First-principles data

Compound & Case & Functional & Result \\
\hline
gaseous MoF4(OH)⁻ & triplet, anion of: tetrafluoro(hydroxo)molybdenum & ωB97X-D3(BJ) & net atomic charge of molybdenum in the Hirshfeld scheme 0.72 e; least positive Hirshfeld partial charge among the fluorine atoms -0.42 e; highest net charge on an individual fluorine atom from Hirshfeld population analysis -0.32 e; net Hirshfeld charge of the hydroxide ligand -0.25 e; Hirshfeld spin population on the Mo atom 1.67; minimum Hirshfeld spin population on any F atom 0.05 \\
gaseous MoCl3Br & name: bromotrichloromolybdenum & ωB97X-D3(BJ) & net atomic charge of molybdenum in the Hirshfeld scheme 0.58 e; Hirshfeld partial charge on each chlorine atom -0.15 e; net atomic charge of bromine in the Hirshfeld scheme -0.12 e; Hirshfeld spin population on the Mo atom 1.53; Hirshfeld spin population on each Cl atom 0.12; Hirshfeld spin population on the Br atom 0.12 \\
gaseous Mo(CO)4(PF3)⁺ & doublet, cation of: tetracarbonyl(trifluorophosphine)molybdenum & ωB97X-D3(BJ) & net atomic charge of molybdenum in the Hirshfeld scheme 0.39 e; lowest sum of C and O Hirshfeld charges within one carbonyl ligand 0.08 e; highest Hirshfeld charge on any carbonyl ligand 0.12 e; Hirshfeld (stockholder) charge on the trifluorophosphane ligand 0.19 e; Hirshfeld spin population on the Mo atom 0.74; lowest Hirshfeld ligand spin population ρ_s(CO) 0.04 \\
gaseous MoCl4Br⁺ & singlet, cation of: bromotetrachloromolybdenum & ωB97X-D3(BJ) & net atomic charge of molybdenum in the Hirshfeld scheme 0.75 e; Hirshfeld partial charge on each chlorine atom 0.01 e; net atomic charge of bromine in the Hirshfeld scheme 0.20 e \\
gaseous MoOCl3 & name: trichlorooxomolybdenum & ωB97X-D3(BJ) & net atomic charge of molybdenum in the Hirshfeld scheme 0.76 e; net atomic charge of oxygen in the Hirshfeld scheme -0.27 e; Hirshfeld partial charge on each chlorine atom -0.16 e; Hirshfeld spin population on the Mo atom 0.76; Hirshfeld spin population on the O atom -0.01; minimum Hirshfeld spin population on any Cl atom 0.07 \\
gaseous MoCp(OMe) & name: (cyclopentadienyl)(methoxo)molybdenum & ωB97X-D3(BJ) & net atomic charge of molybdenum in the Hirshfeld scheme 0.41 e; Hirshfeld charge on the Cp ligand -0.20 e; q_Hirshfeld(OMe) -0.20 e; Hirshfeld spin population on the Mo atom 1.77; Hirshfeld ρ_spin(Cp) 0.19; Hirshfeld spin population of the methoxide ligand 0.04 \\
gaseous MoOBr & name: bromooxomolybdenum & ωB97X-D3(BJ) & net atomic charge of molybdenum in the Hirshfeld scheme 0.57 e; net atomic charge of oxygen in the Hirshfeld scheme -0.34 e; net atomic charge of bromine in the Hirshfeld scheme -0.23 e; Hirshfeld spin population on the Mo atom 2.92; Hirshfeld spin population on the O atom 0.01; Hirshfeld spin population on the Br atom 0.07 \\
gaseous MoCl5(SMe2) & name: pentachloro(dimethyl sulfide)molybdenum & ωB97X-D3(BJ) & net atomic charge of molybdenum in the Hirshfeld scheme 0.61 e; least positive Hirshfeld partial charge among the chlorine atoms -0.21 e; highest net charge on an individual chlorine atom from Hirshfeld population analysis -0.14 e; Hirshfeld charge on the dimethyl sulfide ligand 0.25 e; Hirshfeld spin population on the Mo atom 0.78; minimum Hirshfeld spin population on any Cl atom -0.02 \\
gaseous Mo(EtCp)(NO)⁺ & doublet, cation of: (ethylcyclopentadienyl)(nitrosyl)molybdenum & ωB97X-D3(BJ) & net atomic charge of molybdenum in the Hirshfeld scheme 0.66 e; Hirshfeld charge of the ethylcyclopentadienyl group 0.45 e; Hirshfeld charge on the nitrosyl ligand -0.10 e; Hirshfeld spin population on the Mo atom 1.39; Hirshfeld spin population on the ethylcyclopentadienyl ligand 0.15; Hirshfeld spin population on the nitrosyl ligand -0.55 \\
gaseous MoF5(NHMe)⁻ & doublet, anion of: pentafluoro(methylamido)molybdenum & ωB97X-D3(BJ) & net atomic charge of molybdenum in the Hirshfeld scheme 0.84 e; least positive Hirshfeld partial charge among the fluorine atoms -0.39 e; highest net charge on an individual fluorine atom from Hirshfeld population analysis -0.30 e; Hirshfeld charge on the methylamido ligand -0.19 e; Hirshfeld spin population on the Mo atom 0.83; minimum Hirshfeld spin population on any F atom 0.00 \\
gaseous MoOF4 & name: tetrafluorooxomolybdenum & ωB97X-D3(BJ) & net atomic charge of molybdenum in the Hirshfeld scheme 1.13 e; net atomic charge of oxygen in the Hirshfeld scheme -0.24 e; Hirshfeld partial charge on each fluorine atom -0.22 e \\
gaseous MoSF2⁺ & doublet, cation of: difluorosulfidomolybdenum & ωB97X-D3(BJ) & net atomic charge of molybdenum in the Hirshfeld scheme 1.10 e; net atomic charge of sulfur in the Hirshfeld scheme 0.16 e; Hirshfeld partial charge on each fluorine atom -0.13 e; Hirshfeld spin population on the Mo atom 1.05; Hirshfeld spin population on the S atom -0.10; Hirshfeld spin population on each F atom 0.03 \\